At the transition-state theory on r2SCAN+rVV10 level, the reaction PH2C(CH3)3(g) → PH2* + C(CH3)3* (dissociative adsorption; PH2 goes to the Ge rest atom and C(CH3)3 to the Ge adatom) at an adatom and the nearest rest atom (bare Ge and bare Ge) on unpassivated Ge(111)-2×2 surface with germanium adatoms (surface supercell of 1.66 nm²) (remark: this method missed its lab check on barriers) shows a log10[k(300 °C)/s⁻¹], starting from the adsorbed state of -0.1, a log10[k(400 °C)/s⁻¹], starting from the adsorbed state of 1.8 and a log10[k(500 °C)/s⁻¹], starting from the adsorbed state of 3.2.
According to r2SCAN on HSE06 geometries, the Sc-Zn pair (Sc_Ga–Zn_Ga) in wurtzite GaN in P6_3mc, No. 186 (charge 0, spin 1/2, about Cs symmetry, nucleus: Ga with 4 N at 1.94 to 1.95 Å, 4.43 Å from the atom with the most spin, mean of 2 alike) (remark: the isotropic part lacks core polarization; in a test radical the isotropic part was over 25% off the all-electron value) has a Fermi contact term for ⁶⁹Ga of -14.2 MHz and a Ga-69 dipolar hyperfine constant A_dip (A∥ = A_iso + 2A_dip) of 0.68 MHz.
According to RPBE//rev-vdW-DF2, the dissociation of adsorbed CHCHCHC into adsorbed CCHCHC and H on Mo/Si-terminated tetragonal MoSi2(110) has an activation energy from the adsorbed reactant of 0.97 eV.
At the r2SCAN meta-GGA level, N at the Σ7 twist grain boundary on the (111) plane of fcc Cu (1.16 nm² per solute atom) (remark: this method missed its lab check) shows an E_seg,min (from a bulk Cu interstitial site, negative if bound) of -0.66 eV.
At the HSE06 hybrid DFT level, an Ir dopant on an Y site (Ir_Y) in Y3Al5O12 garnet (atoms exchanged with reservoirs of the pure elements) (remark: a hybrid suits this metal reservoir poorly; not checked against measurements) shows a defect formation energy at mid-gap of 10.90 eV, a defect charge state q (E_F at midgap) of 0.00 e, a formation energy at the VBM for charge state +3 of 6.69 eV, a formation energy at the VBM for charge state +2 of 6.86 eV, a formation energy at the VBM for charge state +1 of 8.10 eV and a formation energy at the VBM for charge state 0 of 10.90 eV.
According to r2SCAN molecular dynamics, the recoil ejection of SiCl from the surface of (110) face of silicon with every top atom singly terminated by hydrogen and a subsequent HCl loading of 0.8 nm⁻² (1.25 nm² cell, 0 K, one simulation of a 10.49 eV kick along the outward normal to the whole SiCl unit, which is anchored by 3 Si-Si bonds and whose Si sits 2.59 Å below the top atom) has a normal component of the SiCl kinetic energy after 9.31 fs of 9.59 eV, a normal component of the SiCl kinetic energy after 19.17 fs of 7.77 eV, a normal component of the SiCl kinetic energy after 31.51 fs of 5.52 eV, a normal component of the SiCl kinetic energy after 43.43 fs of 3.76 eV, a normal component of the SiCl kinetic energy after 61 fs of 2.19 eV and a normal component of the SiCl kinetic energy after 83 fs of 1.08 eV.
At the ωB97X-D3(BJ) level, the reactant complex of the gas-phase abstraction Pt(CH3)3Cp + O → Pt(CH2)(CH3)2Cp + OH (triplet) shows a C–H separation for the bond that undergoes scission in the reaction of 1.10 angstrom, a Mayer bond order of the C–H bond broken in the reaction of 0.95, an O–H distance (bond formed in the reaction) of 2.27 angstrom and an O-H Mayer bond order (bond formed by the reaction) of 0.00.
At the r2SCAN on r2SCAN+rVV10 geometries level, a C atom (bonded to 3 H and C; one of 4 alike) of intact adsorbed Zr(NEtMe)4 on clean m-ZrO2(-111) (0.75 nm⁻² coverage) shows a ground-state Bader charge of C of 0.01 e, a QTAIM charge of C in the presence of the core hole, including the hole's charge of -1.09 e, an increase in the adsorbate's Bader electron population with the core hole (an overestimate of the charge transfer) of 0.12 and a spread of the C 1s initial-state shifts across like atoms (highest minus lowest) of 0.21 eV.
At the r2SCAN+rVV10 level, the band of the torsion of OH bonded to Ga (mixed with the skeletal bend at Si bonded to four O; Ga-O stretch of O bonded to Ga and Si; 2 modes per cell) at the reacting site after the step O-H* + Si(OEt)4 → O-Si(OEt)3* + EtOH on amorphous InGaZnO4 with 6.9 OH per nm² (1.2 nm² cell) (remark: one small patch, and a learned potential made the glass; the product may have lower forms) shows a contrib. of named motion to band of 33 %.
At the TASK level, V_Ga near the interface of SiO2 on polar Al0.25Ga0.75N surfaces (d = 3.9 Å from interface 2 into Al0.25Ga0.75N, (000-1) N-face of Al0.25Ga0.75N abutting SiO2, NN: 4 N) (remark: one site in one model; not converged with the cell's size; an unsure charge correction; the same calculation in HSE06 missed its lab check) shows a thermodynamic charge transition level ε(-1/-2) referenced to the Al0.25Ga0.75N valence band maximum of 1.30 eV and a thermodynamic charge transition level ε(-2/-3) referenced to the Al0.25Ga0.75N valence band maximum of 1.64 eV.
At the r2SCAN+rVV10//rev-vdW-DF2 level, BH3 adsorbed on B-precovered Ru(0001) with 23.6 B atoms per nm² (A = 1.02 nm²) (remark: the same calculation in rev-vdW-DF2 missed its lab check on clean surfaces; the surface itself rearranges; the layer rearranges into a lower form than its reference; the search may have missed a lower arrangement of the layer) shows an adsorption energy E_ads (negative = bound) of -2.05 eV and a shift in adsorption energy vs. the clean surface (positive if weaker) of 1.29 eV.
At the HSE06 on r2SCAN geometries level, an In atom (bonded to 5 O at 2.05 to 2.28 Å) in amorphous In-Ga-Zn oxide (In:Ga:Zn = 1:2:1) (defect-free, quenched sample 7) (remark: such values missed their lab check, which had only other elements; a learned potential made the glass) shows an indium-115 quadrupolar coupling C_Q of -88 MHz.
At the RPBE on r2SCAN geometries level, Ti on Os's site in Os in P63/mmc (remark: not checked against measurements) shows an E_sol(Ti) vs. bulk Ti of -1.03 eV.
At the r2SCAN molecular dynamics level, the recoil ejection of MoBr2 from the surface of initially bare Mo(110), then modified (added Br: 7.2 per nm²) (kick along the outward normal to the group MoBr2 as a whole with ligands that it shared with its neighbours, which has 10 Mo-Mo and 4 Br-Mo bonds to the surface and whose Mo lies 2.08 Å below the highest atom, 0.84 nm² cell at 0 K, one trajectory after a recoil of 9.642 eV) shows a mag. moment on the MoBr2 (atomic spheres, 244.53 fs) of 3.30 Bohr magnetons and a mag. moment on the MoBr2 (atomic spheres, 328.53 fs) of 3.42 Bohr magnetons.
At the ωB97X-D3(BJ) level, the ligand redistribution SiF4(g) + BBr3(g) → SiBrF3(g) + BBr2F(g) shows a ΔS_rxn at 298 K and 1 bar of 22.3 J/(mol K) and a ΔZPVE from reactants to products of 0.5 kJ mol⁻¹.
According to PBEsol on r2SCAN geometries, V-for-Zr substitution in amorphous Ni50Zr50 (site-averaged) (remark: the same calculation in r2SCAN missed its lab check; a learned potential made the glass; only 1 site gave a value; sites were chosen for an easy hop of the host's atom) has a vacancy-assisted diffusion activation energy measured from the Zr self-diffusion value (difference of migration barriers, less the binding to the vacancy) of 0.61 eV.
At the HSE06 ΔSCF on r2SCAN+rVV10 geometries level, an F atom (in a molecule with no bond to the surface; bonded to Cl; F-Cl 1.63 Å) of intact adsorbed ClF3 on surface-fluorinated (-111)-oriented monoclinic HfO2 (fluorine areal density 18.3 nm⁻²) (0.76 nm⁻² coverage) (remark: its lab check passed, but had no case like this; the surface is metastable, as it has a lower form; partly dissociated, with a bond stretched by over 18%; a bond of the surface opens; less sure, as electrons probably drifted into a level that the hole pulls down) shows a BE(F 1s) relative to E_vac of the surface prior to adsorption (single-line experimental calibration) of 694.15 eV.
According to PBEsol ΔSCF on r2SCAN geometries, the Ga-Ti pair (Ga_Si–Ti_Si) in 4H-SiC (4H polytype, charge -1, on the Si site with 4 C at 1.89 to 1.90 Å and the Si site with 4 C at 1.88 to 1.89 Å, atom: C with 2 Si at 1.83 Å, 1 Ti at 1.97 Å and 1 Ga at 2.01 Å, 2.0 Å from the defect) (remark: such values missed their lab check) has a C 1s BE shift referenced to the same crystallographic site in the pristine host of -1.17 eV and a ΔE_B(C 1s) relative to the perfect-crystal C site average of -1.15 eV.
At the HSE06 hybrid DFT level, defect complex of N_O and H near the interface of amorphous Al2O3 on amorphous InGaZnO4 (a-InGaZnO4 side of interface 1, d = 0.2 Å) (remark: one site in one model; includes a wider rearrangement of the stack; not checked against measurements) shows an energy required to remove the H atom to a free neutral atom at fixed defect charge +2 of 2.99 eV.
At the r2SCAN meta-GGA level, an O atom (bonded to 4 In; 3.03 Å from the defect) at an O vacancy holding one H (charge -1; as H on metal; the missing O was bonded to 4 In; nearest metals In at 1.9 Å, In at 2.2 Å, In at 2.4 Å, In at 2.4 Å and In at 3.4 Å) in amorphous In2O3 (remark: not checked against measurements; a learned potential made the glass; it may ionize in a larger cell; metals trap two of the electrons, and in HSE06 such forms are almost never as stable as charge +1; includes a lasting rearrangement of the glass; without the cell's charged background, about 0.2 eV higher per unit of positive charge; with the core hole its sign may differ) shows an initial-state contribution to the O 1s binding energy shift from the average over O atoms in the defect-free film of 0.31 eV and an initial-state ΔBE(O 1s) vs. the same atom without the defect of 0.04 eV.
According to harmonic transition-state theory on RPBE//rev-vdW-DF2, the elementary step Ti(CH3)Cl3* + SiCl3* → Ti(CH3)Cl2* + SiCl4* on Si/Ti-terminated Ti5Si3(0001) (remark: the program warned about an electronic state; the path may rise further; only an estimate, as no saddle converged) has a common logarithm of the rate constant of the forward reaction in s⁻¹ per site, at 200 °C and unit coverages of -19.4, a common logarithm of the rate constant of the forward reaction in s⁻¹ per site, at 300 °C and unit coverages of -13.4, a common logarithm of the rate constant of the forward reaction in s⁻¹ per site, at 400 °C and unit coverages of -9.2 and a log10 of the site-normalized backward rate constant in s⁻¹ at unit coverages, 300 °C of -9.6.
According to RPBE//r2SCAN+rVV10, the reaction Cu(NMe2)2* → Cu vacancy + Cu(NMe2)2(g) at a top Cu atom (originally bonded to 4 Cl) on CuCl2(001) facet (cell area 1.67 nm²) (remark: not checked against measurements; a lower magnetic state may exist; a state may be metastable; another spin state is close in energy; its electronic state is in doubt) has an etch product desorption energy of -0.18 eV.
At the r2SCAN+rVV10//rev-vdW-DF2 level, the elementary step SiHF3* + * → SiHF2* + F* on Rh(100) (remark: not checked against measurements) shows a surface reaction energy ΔE, each adsorbate in its own cell of 0.19 eV.
At the r2SCAN meta-GGA level, a vanadium dopant on a Ga site in β-Ga2O3 in C2/m, No. 12 (6-coordinate Ga site, mean Ga–O bond length 2.00 Å, spin-only moments 0 μB (charge +2) and 1 μB (charge +1), charge +2 in a higher-lying local minimum) (remark: such values missed their lab check) shows a 0 K emission peak width (FWHM) for capture of a CBM electron by the +2 charge state of 0.53 eV.
At the r2SCAN meta-GGA level, an O atom (bonded to 2 In and 1 Ga; 3.53 Å from the defect) at an O vacancy (charge +2; the missing O was bonded to 4 In; nearest metals In at 2.2 Å, In at 2.4 Å, In at 2.7 Å, In at 2.7 Å and In at 3.3 Å) in amorphous In-Ga oxide (In:Ga = 3:1) (remark: such values missed their lab check; a learned potential made the glass; includes a lasting rearrangement of the glass) shows a C_Q (e²qQ/h) of ¹⁷O of 5.83 MHz and a quadrupole asymmetry parameter η of 0.21.
At the r2SCAN meta-GGA level, Ir diffusion by exchange with a vacancy in OsAl in Pm-3m, No. 221 (occupying the Os lattice site, associated with a missing Os atom) (remark: not checked against measurements; an upper bound; activation energies built on it missed their lab check) shows a migration energy for three-dimensional diffusion of 2.97 eV and an E_saddle,max (solute hops) − E_min (solute–vacancy pair) of 2.93 eV.
At the HISS level, C on O's site with added H near the interface of amorphous SiO2 on amorphous InGaZnO4 (1.7 Å into the amorphous InGaZnO4 from interface 1) (remark: one site in one model; a metastable level in HSE06; the passivant doesn't stay bonded at the defect; a nearby site is lower; a lower state of another sort isn't counted; includes a wider rearrangement of the stack; an unsure charge correction; its depth differs with its charge; the same calculation in HSE06 missed its lab check) shows a (+7/+5) charge transition level above the VBM of amorphous InGaZnO4 of 3.20 eV.
According to HSE06 on r2SCAN geometries, an O atom (bonded to 2 Ga and 1 Zn; 2.75 Å from the defect) at interstitial H (charge -1; as H on metal; nearest metals Zn at 1.6 Å, Zn at 1.8 Å, Ga at 3.1 Å, Ga at 3.1 Å and Zn at 3.3 Å) in amorphous Ga-Zn oxide (Ga:Zn = 1:1) (remark: such values missed their lab check; a learned potential made the glass; usually not the lowest form at this charge) has a C_Q (e²qQ/h) of ¹⁷O of 5.28 MHz.
At the ωB97M-V//ωB97X-D3(BJ) level, the gas-phase abstraction Ru(EtCp)(dmpd) + F → Ru(cyclo[C(CHCH3)CHCHCHCH])(dmpd) + HF (dmpd: 2,4-dimethylpentadienyl) (remark: this method missed its lab check on activation energies) shows a ΔH‡ (298 K, doublet path, vs. separated reactants) of -127.9 kJ mol⁻¹.
According to r2SCAN molecular dynamics, a struck Si lattice atom in SiO2 (α-quartz form, 0 K, 180-atom system, one knock-on event transferring 32.6 eV in the [-0.41 0.18 0.24 -1] direction to an atom with 4 bonded O neighbours, aimed 51° away from one, initial line of flight missing the O site 1.1 Å ahead by 1.2 Å) has an excess potential energy over the defect-free crystal at t = 3.76 fs of 4.98 eV, an excess potential energy over the defect-free crystal at t = 5.31 fs of 7.02 eV, an excess potential energy over the defect-free crystal at t = 7.77 fs of 8.27 eV, an excess potential energy over the defect-free crystal at t = 11.35 fs of 10.66 eV, an excess potential energy over the defect-free crystal at t = 16.16 fs of 14.71 eV and an excess potential energy over the defect-free crystal at t = 25.31 fs of 21.64 eV.
According to HSE06 hybrid DFT, Pd on Ta's site in Ta3N5 in Cmcm (on the 4c site with 6 N neighbours at a mean 2.08 Å) (remark: a lower state may be missing; less sure for a partly filled d or f shell) has an ε(2-/3-) − E_v of 1.52 eV and an E_c − ε(2-/3-) of 0.75 eV.
According to r2SCAN on HSE06 geometries, an Y dopant on a La site (Y_La) in hexagonal La2O3 in P-3m1, No. 164 (charge -1, spin 1/2, about Cs symmetry, nucleus: La with 7 O at 2.30 to 2.76 Å, 6.74 Å from the atom with the most spin) (remark: hardly checked against measurements for such a metal; the defect's images may have set the spin's place; the orbital term is left out, and may be large; the isotropic part lacks core polarization) has an isotropic HFCC for lanthanum-139 of 15.7 MHz and an anisotropic HF constant b of ¹³⁹La (defined by A∥ = a + 2b) of 0.19 MHz.